First-principles data

At the DFT-HSE06 level, TaZn2N3 in Cmc21 shows a formation energy of -0.58 eV per atom. At the DFT-r2SCAN level, TiAlO3 in R32 shows a formation energy of -3.16 eV per atom.